* monoclinic C6H6CuN8O4 (P2_1/c), (10-1) surface plane, terminated by OH over N, from the bulk band edges: DFT-HSE06 electron affinity 3.07 eV